Computed values

Within r2SCAN, Lu2CdSiO6 [#148] (remark: doubtful) is found to have a hole effective mass (harmonic mean over directions) of 2.015 m0. Within r2SCAN+rVV10+SOC, Cd2HgBeS4 [#160] is found to have a hole effective mass (harmonic mean over directions) of 0.383 m0. MgSrBa2S4 [#65] was studied in PBEsol (remark: doubtful), where its hole effective mass (harmonic mean over directions) equals 0.609 m0. Within LDA, Li2GeSiS4 [Fmm2] is found to have a hole effective mass (harmonic mean over directions) of 0.376 m0.